Simulation summary

## Re (P63/mmc, no. 194), H at an interstitial site, most stable site, H next to 6 Re
r2SCAN results
nearest H–Re separation: 1.99 angstrom
separation of the hydrogen atom from the closest ideal H-neighboring rhenium lattice site: 1.95 angstrom